RaAsH in R3m by PBEsol → average volume per atom 27.3 Å³ per atom
Ba2Hg3Ga in Pmm2 by HISS → average volume per atom 31.3 Å³ per atom